Relaxed structures from a DFT study of interstitial N at the Si core of the Frank partial of vacancy type in SiC (P63mc)

They can include metastable forms and reference structures, such as a clean host or a free molecule. Learned potentials proposed many of the starting structures, and made any amorphous part.

The defect in the dipole's cell (C360NSi360, net moment 1 μB), relaxed in r2SCAN:
721
Lattice="15.9459 -19.0004 0.0069 16.0182 19.0004 0.1043 0 0 12.3107" pbc="T T T"
Si 21.266 -10.883 0.048
C 15.938 -9.07 0.032
Si 19.477 -8.433 0.05
C 14.2 -6.482 0.049
C 21.258 -8.991 0.056
Si 24.802 -8.046 0.069
C 19.489 -6.546 0.07
Si 15.986 -5.926 0.065
Si 21.245 -5.864 0.072
C 16.034 -4.056 0.098
C 21.264 -4.002 0.091
C 10.711 -3.703 0.066
Si 17.797 -3.435 0.102
Si 12.551 -3.333 0.1
C 17.868 -1.561 0.133
Si 16.129 -0.933 0.148
Si 21.303 -0.915 0.1
C 8.986 2.863 0.12
C 19.48 3.431 0.135
Si 21.235 4.014 0.122
Si 16.03 4.056 0.143
C 10.688 5.6 0.116
Si 7.115 5.744 0.068
C 16.011 5.928 0.117
C 21.271 5.869 0.099
Si 12.458 6.368 0.117
Si 17.771 6.572 0.108
C 7.127 7.652 0.067
C 12.47 8.245 0.097
C 17.772 8.463 0.089
Si 10.661 8.672 0.088
Si 15.995 9.072 0.091
C 10.666 10.552 0.068
C 12.692 -1.508 0.179
Si 10.98 -0.869 0.231
C 16.122 0.932 0.18
C 21.194 0.923 0.201
Si 14.387 1.55 0.199
Si 19.488 1.56 0.171
C 14.292 3.408 0.156
Si 10.732 3.742 0.152
C 11.043 0.919 0.29
Si 9.222 1.023 0.397
Si 6.352 0.233 1.227
C 7.999 -3.313 1.409
Si 4.457 -2.304 1.426
C 4.489 -0.356 1.354
Si 0.782 0.318 1.442
C 16.774 -16.758 1.481
C 18.613 -14.201 1.525
C 13.237 -14.013 1.513
Si 15.033 -13.479 1.521
C 15.046 -11.561 1.547
C 9.728 -11.076 1.523
Si 13.291 -10.808 1.539
C 7.946 -8.375 1.504
Si 11.517 -8.137 1.541
C 6.167 -5.668 1.481
Si 7.972 -5.218 1.465
C 2.629 -2.903 1.456
C 23.834 0.882 1.474
C 6.345 2.285 1.483
Si 2.657 2.876 1.477
Si 20.403 -13.518 1.551
C 20.401 -11.587 1.576
Si 18.607 -10.996 1.564
C 18.601 -9.095 1.582
C 13.27 -8.918 1.556
C 23.93 -8.751 1.604
Si 16.833 -8.454 1.577
Si 22.132 -8.292 1.597
C 16.849 -6.564 1.601
C 22.147 -6.411 1.608
C 11.523 -6.257 1.558
Si 18.616 -5.935 1.61
Si 13.343 -5.827 1.59
Si 23.908 -5.666 1.602
C 18.652 -4.061 1.634
C 13.401 -3.978 1.634
C 23.932 -3.801 1.599
Si 15.185 -3.415 1.643
Si 20.402 -3.403 1.633
Si 9.818 -3.008 1.609
Si 25.66 -2.963 1.603
C 29.126 -2.972 1.59
N 25.6 -1.222 1.592
Si 23.895 -0.897 1.559
C 30.888 -0.323 1.565
C 27.339 2.801 1.586
Si 29.177 3.034 1.594
Si 8.035 3.306 1.633
Si 23.885 3.799 1.578
C 8.026 5.216 1.619
C 23.931 5.652 1.598
Si 25.749 6.033 1.609
Si 9.775 6.092 1.646
Si 20.415 6.516 1.639
C 9.797 7.975 1.63
Si 7.983 8.37 1.608
C 15.127 8.415 1.634
C 20.419 8.397 1.622
Si 23.993 8.737 1.612
Si 13.333 8.929 1.632
Si 18.657 9.079 1.625
C 13.327 10.825 1.614
C 18.645 10.976 1.609
Si 11.519 11.277 1.607
Si 22.204 11.423 1.605
Si 16.862 11.628 1.609
C 11.51 13.182 1.597
C 16.845 13.55 1.593
Si 13.23 14.058 1.594
Si 18.641 14.173 1.585
Si 14.978 16.737 1.574
C 15.277 -1.552 1.687
C 20.479 -1.537 1.664
Si 13.55 -0.914 1.716
Si 18.723 -0.934 1.677
Si 26.971 -0.044 1.671
C 13.567 0.927 1.749
C 18.696 0.932 1.728
Si 22.107 1.516 1.706
Si 16.957 1.564 1.719
C 11.678 3.319 1.703
C 16.895 3.439 1.685
C 22.094 3.361 1.653
Si 13.409 3.987 1.691
Si 18.639 4.059 1.676
C 13.372 5.837 1.66
C 18.642 5.934 1.651
Si 15.127 6.531 1.653
C 9.95 -1.177 1.8
Si 11.827 1.505 1.803
C 8.763 -0.068 2.045
C 7.281 -0.557 2.612
Si 25.045 1.316 2.803
Si 7.181 -2.506 2.904
Si 3.562 0.305 2.927
C 14.026 -16.709 3.02
Si 15.864 -16.105 3.025
Si 8.849 -7.839 3.043
C 8.835 -5.941 3.022
Si 5.314 -4.943 3.013
C 5.346 -3 2.975
C 1.715 -0.328 2.97
C 3.581 2.237 3.007
Si 5.4 2.908 3.031
C 15.91 -14.174 3.055
Si 17.71 -13.557 3.068
Si 12.393 -13.265 3.057
C 17.717 -11.636 3.097
C 12.392 -11.357 3.076
Si 15.945 -10.964 3.091
Si 21.266 -10.882 3.122
Si 10.638 -10.553 3.067
C 15.939 -9.069 3.11
C 21.258 -8.99 3.127
C 10.603 -8.664 3.075
Si 14.182 -8.359 3.103
Si 19.478 -8.433 3.125
Si 24.802 -8.046 3.142
C 14.2 -6.482 3.127
C 19.49 -6.545 3.144
C 24.813 -6.173 3.142
Si 15.987 -5.926 3.143
Si 21.246 -5.863 3.148
Si 10.664 -5.565 3.096
C 10.711 -3.703 3.144
Si 23.011 -3.32 3.143
C 23.104 -1.463 3.144
C 28.117 -0.413 3.147
Si 29.96 0.32 3.104
C 24.74 3.11 3.11
C 5.38 4.871 3.082
Si 7.115 5.744 3.146
Si 23.077 6.338 3.143
C 7.127 7.652 3.144
C 23.078 8.214 3.15
C 10.667 10.552 3.15
C 21.307 10.853 3.146
Si 19.541 11.588 3.145
C 14.157 13.474 3.139
C 19.531 13.508 3.127
Si 15.934 14.177 3.132
C 15.91 16.107 3.116
Si 17.73 16.747 3.099
Si 26.547 -5.309 3.154
C 16.035 -4.056 3.176
C 21.269 -4 3.161
Si 17.799 -3.435 3.179
C 26.545 -3.406 3.157
Si 12.551 -3.333 3.177
Si 28.215 -2.413 3.167
C 17.871 -1.562 3.214
Si 16.131 -0.935 3.227
Si 21.343 -0.918 3.22
C 8.986 2.863 3.198
C 14.294 3.408 3.234
C 19.503 3.425 3.214
Si 26.57 3.445 3.15
Si 10.732 3.742 3.229
Si 21.26 3.99 3.201
Si 16.032 4.055 3.221
C 26.606 5.33 3.168
C 10.687 5.6 3.193
C 16.011 5.927 3.195
C 21.28 5.853 3.175
Si 12.457 6.368 3.194
Si 17.771 6.571 3.186
C 12.469 8.245 3.175
C 17.771 8.462 3.167
Si 10.66 8.672 3.167
Si 21.323 8.963 3.156
Si 15.995 9.072 3.169
C 15.98 10.973 3.152
Si 14.181 11.536 3.151
C 12.691 -1.509 3.257
Si 10.979 -0.87 3.309
C 16.126 0.93 3.257
C 21.358 0.927 3.301
Si 14.389 1.549 3.277
Si 19.576 1.556 3.262
C 11.041 0.918 3.367
Si 9.221 1.023 3.474
Si 6.351 0.233 4.305
C 4.489 -0.356 4.432
Si 7.972 -5.218 4.543
C 7.999 -3.313 4.487
C 2.63 -2.902 4.535
Si 4.457 -2.304 4.504
Si 0.788 0.32 4.523
C 25.339 0.428 4.464
C 16.777 -16.755 4.559
C 18.615 -14.2 4.603
C 13.235 -14.029 4.588
Si 15.032 -13.484 4.599
Si 20.404 -13.518 4.628
C 15.044 -11.564 4.625
C 9.728 -11.072 4.607
Si 18.608 -10.995 4.642
Si 13.291 -10.809 4.621
C 13.27 -8.919 4.637
C 7.946 -8.375 4.582
Si 11.517 -8.137 4.62
C 11.523 -6.257 4.636
C 6.167 -5.668 4.559
Si 24.248 -1.112 4.594
C 30.9 -0.317 4.648
Si 27.244 0.487 4.618
C 6.345 2.285 4.56
Si 2.659 2.877 4.555
C 20.402 -11.586 4.653
C 18.602 -9.094 4.658
C 23.928 -8.751 4.681
Si 16.834 -8.453 4.655
Si 22.122 -8.307 4.674
C 16.85 -6.564 4.679
C 22.125 -6.439 4.686
Si 18.618 -5.935 4.686
Si 13.343 -5.827 4.669
Si 23.876 -5.719 4.683
C 18.655 -4.062 4.71
C 13.401 -3.979 4.712
C 23.858 -3.903 4.68
Si 15.185 -3.416 4.72
Si 20.407 -3.402 4.708
Si 9.818 -3.008 4.686
Si 25.514 -2.998 4.664
C 29.146 -2.983 4.696
C 20.483 -1.538 4.75
C 27.378 2.527 4.651
Si 29.192 3.028 4.668
Si 8.035 3.305 4.711
C 22.107 3.363 4.747
Si 23.896 3.799 4.658
C 8.026 5.215 4.697
C 23.937 5.652 4.67
C 13.371 5.836 4.737
C 18.643 5.931 4.725
Si 25.752 6.039 4.7
Si 9.775 6.092 4.724
Si 15.125 6.531 4.73
Si 20.417 6.51 4.711
C 9.797 7.974 4.708
Si 7.983 8.37 4.685
C 15.126 8.416 4.711
C 20.42 8.393 4.697
Si 23.994 8.738 4.691
Si 13.332 8.93 4.71
Si 18.658 9.077 4.701
C 13.327 10.826 4.694
C 18.646 10.976 4.687
Si 11.519 11.278 4.692
Si 22.204 11.423 4.682
Si 16.862 11.628 4.688
C 11.513 13.185 4.688
C 16.847 13.55 4.673
Si 13.236 14.055 4.686
Si 18.642 14.173 4.663
Si 14.988 16.739 4.662
C 15.276 -1.553 4.764
Si 13.549 -0.915 4.793
Si 18.729 -0.936 4.756
C 13.567 0.926 4.824
C 18.72 0.93 4.79
Si 16.971 1.563 4.785
C 11.678 3.319 4.78
C 16.9 3.438 4.759
Si 13.409 3.986 4.767
Si 18.646 4.056 4.75
C 9.949 -1.177 4.877
Si 11.827 1.505 4.88
Si 22.205 1.517 4.92
C 8.762 -0.068 5.122
C 7.28 -0.557 5.69
Si 24.495 1.275 5.914
Si 7.181 -2.506 5.981
Si 3.562 0.306 6.007
C 14.042 -16.692 6.103
Si 15.871 -16.097 6.106
C 15.912 -14.171 6.134
Si 17.711 -13.555 6.146
Si 12.383 -13.29 6.131
Si 10.639 -10.554 6.146
Si 8.85 -7.839 6.121
C 8.835 -5.941 6.099
Si 5.315 -4.943 6.091
C 5.347 -3 6.053
C 1.717 -0.326 6.051
C 3.581 2.238 6.085
Si 5.4 2.908 6.109
C 17.718 -11.635 6.174
C 12.384 -11.375 6.153
Si 15.944 -10.966 6.169
Si 21.265 -10.886 6.201
C 15.939 -9.07 6.188
C 21.255 -8.997 6.208
C 10.604 -8.665 6.154
Si 14.182 -8.359 6.182
Si 19.477 -8.434 6.204
Si 24.803 -8.049 6.223
C 14.201 -6.482 6.205
C 19.487 -6.545 6.223
C 24.808 -6.179 6.221
Si 15.987 -5.927 6.221
Si 21.243 -5.865 6.226
Si 10.664 -5.565 6.174
Si 26.53 -5.28 6.222
C 21.262 -3.997 6.241
C 10.711 -3.703 6.222
Si 23.004 -3.318 6.212
C 26.5 -3.345 6.215
Si 28.174 -2.354 6.209
C 23.175 -1.42 6.182
C 28.087 -0.277 6.181
Si 29.971 0.351 6.188
C 24.708 3.093 6.179
Si 26.551 3.327 6.205
C 5.38 4.871 6.16
C 26.602 5.256 6.224
Si 7.115 5.744 6.223
Si 23.075 6.335 6.216
C 7.127 7.651 6.222
C 23.077 8.211 6.225
C 17.77 8.462 6.243
Si 10.66 8.671 6.245
Si 21.322 8.962 6.231
Si 15.994 9.072 6.245
C 10.666 10.55 6.228
C 21.307 10.852 6.222
C 15.981 10.973 6.23
Si 14.182 11.537 6.231
Si 19.541 11.588 6.222
C 14.161 13.473 6.223
C 19.532 13.508 6.205
Si 15.937 14.179 6.212
C 15.914 16.109 6.2
Si 17.733 16.749 6.18
C 16.036 -4.057 6.253
Si 17.8 -3.436 6.255
Si 12.551 -3.333 6.255
C 17.871 -1.563 6.289
C 12.69 -1.509 6.333
Si 16.132 -0.935 6.302
Si 21.37 -0.912 6.285
C 16.129 0.93 6.323
Si 14.391 1.549 6.348
Si 19.548 1.553 6.346
C 8.985 2.863 6.275
C 14.294 3.408 6.309
C 19.496 3.424 6.292
Si 10.731 3.742 6.307
Si 21.253 3.994 6.279
Si 16.031 4.055 6.294
C 10.687 5.599 6.27
C 16.01 5.927 6.27
C 21.276 5.856 6.251
Si 12.457 6.368 6.272
Si 17.77 6.571 6.26
C 12.469 8.244 6.253
Si 10.979 -0.869 6.386
C 11.041 0.918 6.444
C 21.287 0.919 6.411
Si 9.221 1.023 6.552
Si 6.351 0.233 7.384
C 4.489 -0.355 7.511
C 25.258 0.462 7.54
C 16.778 -16.753 7.64
C 6.168 -5.669 7.636
Si 7.972 -5.218 7.62
C 7.999 -3.313 7.564
C 2.632 -2.902 7.614
Si 4.458 -2.304 7.583
Si 0.785 0.323 7.603
C 6.344 2.285 7.639
Si 2.659 2.878 7.634
C 18.614 -14.2 7.682
C 13.23 -14.034 7.667
Si 15.029 -13.486 7.677
Si 20.403 -13.519 7.707
C 15.042 -11.567 7.702
C 20.401 -11.589 7.732
C 9.73 -11.09 7.678
Si 18.608 -10.996 7.72
Si 13.286 -10.817 7.697
C 18.601 -9.095 7.737
C 13.269 -8.924 7.713
Si 16.833 -8.455 7.733
C 7.948 -8.377 7.658
Si 11.518 -8.137 7.697
C 11.524 -6.256 7.713
Si 13.344 -5.826 7.746
Si 24.234 -1.107 7.705
C 30.89 -0.31 7.73
Si 27.185 0.531 7.685
C 27.364 2.523 7.741
Si 29.185 3.027 7.75
Si 23.876 3.802 7.73
C 23.931 5.652 7.745
Si 18.643 14.174 7.741
Si 14.976 16.75 7.734
C 23.927 -8.754 7.759
Si 22.121 -8.308 7.752
C 16.849 -6.565 7.757
C 22.123 -6.439 7.763
Si 18.615 -5.936 7.765
Si 23.872 -5.716 7.758
C 18.652 -4.062 7.789
C 13.401 -3.978 7.789
C 23.85 -3.894 7.756
Si 15.185 -3.416 7.797
Si 20.403 -3.404 7.787
Si 9.818 -3.008 7.764
Si 25.504 -2.982 7.757
C 29.116 -2.945 7.751
C 15.274 -1.552 7.838
C 20.495 -1.542 7.816
Si 18.731 -0.937 7.827
Si 8.035 3.305 7.789
C 16.892 3.439 7.835
C 22.087 3.368 7.826
Si 13.409 3.986 7.844
Si 18.635 4.059 7.823
C 8.026 5.215 7.775
C 13.372 5.836 7.814
C 18.638 5.935 7.8
Si 25.753 6.009 7.765
Si 9.775 6.09 7.802
Si 15.125 6.532 7.807
Si 20.41 6.519 7.784
C 9.796 7.973 7.785
Si 7.982 8.368 7.763
C 15.125 8.417 7.788
C 20.416 8.399 7.772
Si 23.994 8.734 7.764
Si 13.33 8.931 7.788
Si 18.655 9.08 7.777
C 13.322 10.829 7.77
C 18.645 10.977 7.764
Si 11.515 11.287 7.763
Si 22.205 11.422 7.759
Si 16.863 11.629 7.765
C 11.502 13.204 7.754
C 16.849 13.551 7.751
Si 13.225 14.074 7.753
Si 13.548 -0.914 7.869
C 13.566 0.927 7.897
C 18.687 0.928 7.868
Si 16.952 1.563 7.862
C 11.678 3.319 7.856
C 9.949 -1.177 7.955
Si 11.827 1.505 7.955
Si 22.157 1.522 7.999
C 8.763 -0.068 8.2
C 7.281 -0.557 8.768
Si 24.455 1.275 9.025
C 5.348 -3 9.131
Si 7.182 -2.506 9.059
C 1.711 -0.326 9.13
Si 3.56 0.306 9.085
C 14.031 -16.693 9.183
Si 15.864 -16.099 9.185
C 15.908 -14.172 9.212
Si 17.709 -13.556 9.224
Si 12.376 -13.295 9.21
C 12.382 -11.378 9.231
Si 15.942 -10.968 9.247
Si 10.637 -10.556 9.218
C 10.603 -8.666 9.228
Si 8.849 -7.84 9.198
C 8.835 -5.942 9.177
Si 5.316 -4.943 9.168
C 3.58 2.237 9.164
Si 5.399 2.908 9.187
C 5.38 4.871 9.239
C 17.717 -11.636 9.252
Si 21.265 -10.886 9.279
C 15.938 -9.071 9.266
C 21.255 -8.998 9.286
Si 14.181 -8.361 9.258
Si 19.476 -8.435 9.282
Si 24.802 -8.049 9.299
C 14.2 -6.483 9.282
C 19.486 -6.546 9.302
C 24.806 -6.179 9.295
Si 15.986 -5.927 9.299
Si 21.241 -5.867 9.305
Si 10.664 -5.565 9.251
Si 26.527 -5.28 9.298
C 16.034 -4.057 9.331
C 21.258 -4.001 9.321
C 10.711 -3.702 9.299
Si 17.797 -3.437 9.333
Si 12.551 -3.332 9.332
Si 22.997 -3.32 9.294
C 26.494 -3.348 9.298
Si 28.156 -2.343 9.284
C 23.157 -1.421 9.276
C 28.03 -0.271 9.263
Si 29.943 0.354 9.269
C 24.686 3.097 9.256
Si 26.534 3.324 9.286
Si 21.227 4.017 9.347
C 26.594 5.252 9.302
C 10.688 5.599 9.348
Si 7.115 5.744 9.301
C 16.01 5.928 9.348
C 21.267 5.872 9.321
Si 23.066 6.348 9.287
Si 12.458 6.367 9.349
Si 17.769 6.573 9.338
C 7.127 7.651 9.3
C 12.47 8.244 9.33
C 23.074 8.22 9.299
C 17.77 8.464 9.321
Si 10.661 8.671 9.321
Si 21.32 8.965 9.308
Si 15.994 9.073 9.323
C 10.666 10.55 9.301
C 21.306 10.854 9.3
C 15.979 10.975 9.307
Si 14.18 11.54 9.304
Si 19.541 11.589 9.3
C 14.157 13.479 9.289
C 19.532 13.508 9.283
Si 15.935 14.182 9.286
C 15.908 16.112 9.271
Si 17.729 16.749 9.255
C 17.864 -1.564 9.358
C 12.691 -1.508 9.412
Si 16.126 -0.934 9.376
Si 21.354 -0.915 9.362
C 16.114 0.931 9.401
Si 14.382 1.55 9.426
Si 19.509 1.557 9.414
C 8.986 2.863 9.353
C 14.291 3.408 9.387
C 19.478 3.429 9.365
Si 10.732 3.741 9.385
Si 16.028 4.056 9.372
Si 10.98 -0.869 9.464
C 11.043 0.919 9.522
C 21.238 0.918 9.473
Si 9.222 1.023 9.63
Si 6.352 0.233 10.46
C 8 -3.313 10.642
C 4.489 -0.356 10.588
C 16.772 -16.755 10.718
C 13.224 -14.037 10.747
C 7.946 -8.376 10.736
C 6.167 -5.669 10.714
Si 7.972 -5.218 10.698
C 2.63 -2.902 10.689
Si 4.457 -2.304 10.659
Si 0.773 0.321 10.681
C 25.204 0.465 10.691
C 6.345 2.285 10.716
Si 2.656 2.876 10.712
C 18.613 -14.201 10.759
Si 15.024 -13.488 10.755
Si 20.403 -13.518 10.785
C 15.04 -11.568 10.78
C 20.401 -11.587 10.81
C 9.727 -11.076 10.751
Si 18.608 -10.996 10.798
Si 13.286 -10.815 10.774
C 18.601 -9.095 10.815
C 13.268 -8.923 10.789
C 23.928 -8.751 10.837
Si 16.833 -8.455 10.811
Si 22.122 -8.307 10.829
Si 11.517 -8.138 10.773
C 16.849 -6.565 10.835
C 22.124 -6.439 10.841
C 11.523 -6.257 10.79
Si 18.615 -5.937 10.844
Si 13.343 -5.827 10.823
Si 23.873 -5.719 10.833
C 23.851 -3.903 10.832
Si 9.819 -3.008 10.842
Si 25.505 -2.994 10.847
C 29.126 -2.96 10.81
Si 24.212 -1.121 10.811
C 30.866 -0.313 10.81
Si 27.14 0.523 10.808
C 27.346 2.518 10.827
Si 29.17 3.022 10.832
Si 23.851 3.841 10.79
C 23.921 5.679 10.814
Si 25.745 6.031 10.835
Si 7.983 8.37 10.841
Si 23.992 8.736 10.842
C 13.326 10.826 10.845
C 18.645 10.977 10.842
Si 11.518 11.279 10.835
Si 22.204 11.422 10.837
Si 16.862 11.629 10.842
C 11.51 13.187 10.82
C 16.846 13.55 10.826
Si 13.228 14.065 10.822
Si 18.642 14.173 10.818
Si 14.974 16.746 10.807
C 18.65 -4.064 10.868
C 13.401 -3.978 10.867
Si 15.185 -3.415 10.875
Si 20.399 -3.408 10.865
C 15.277 -1.551 10.918
C 20.461 -1.549 10.878
Si 13.55 -0.914 10.948
Si 18.71 -0.934 10.898
C 18.661 0.931 10.94
Si 16.937 1.565 10.939
Si 8.035 3.305 10.866
C 11.678 3.319 10.935
C 16.888 3.441 10.914
C 22.057 3.408 10.883
Si 13.409 3.986 10.923
Si 18.632 4.063 10.904
C 8.027 5.215 10.853
C 13.372 5.836 10.892
C 18.638 5.937 10.88
Si 9.775 6.091 10.879
Si 15.126 6.531 10.886
Si 20.411 6.52 10.866
C 9.797 7.974 10.862
C 15.127 8.416 10.866
C 20.418 8.4 10.852
Si 13.332 8.93 10.865
Si 18.656 9.08 10.856
C 9.95 -1.177 11.033
C 13.567 0.927 10.98
Si 11.827 1.505 11.036
Si 22.074 1.563 11.017
C 8.764 -0.068 11.278
C 7.281 -0.557 11.845
Si 24.233 1.387 12.006
Si 7.181 -2.507 12.137
Si 5.315 -4.943 12.246
C 5.347 -3 12.208
C 1.712 -0.328 12.203
Si 3.56 0.305 12.16
C 3.58 2.236 12.24
C 14.019 -16.701 12.262
Si 15.859 -16.104 12.262
C 15.907 -14.175 12.289
Si 17.708 -13.557 12.301
Si 12.375 -13.283 12.288
C 17.716 -11.637 12.329
C 12.384 -11.369 12.31
Si 15.943 -10.965 12.323
Si 10.636 -10.554 12.296
C 10.603 -8.665 12.306
Si 14.181 -8.359 12.334
Si 8.849 -7.84 12.276
C 8.835 -5.942 12.254
Si 10.664 -5.565 12.329
Si 28.178 -2.392 12.342
C 23.082 -1.464 12.319
Si 5.399 2.908 12.264
C 24.677 3.147 12.296
Si 26.513 3.377 12.337
C 5.38 4.87 12.316
C 15.907 16.108 12.345
Si 17.728 16.747 12.331
C 24.811 -6.174 12.374
Si 26.542 -5.309 12.366
C 26.531 -3.405 12.354
Si 23.003 -3.32 12.367
C 28.002 -0.34 12.354
Si 29.921 0.342 12.362
C 26.586 5.294 12.365
Si 23.072 6.342 12.376
C 23.077 8.216 12.383
Si 21.322 8.963 12.389
C 21.306 10.853 12.379
C 15.98 10.974 12.384
Si 14.18 11.537 12.381
Si 19.541 11.588 12.378
C 14.156 13.475 12.365
C 19.531 13.508 12.36
Si 15.934 14.179 12.362
